DFT results

Task: estimate the hybrid DFT (HSE06) result for the Hg-In compound HgIn$_{7}$ (Fm$\bar{3}$m, #225) (remark: doubtful: it includes the strain energy of another functional's geometry).
Answer: formation energy 0.00 eV per atom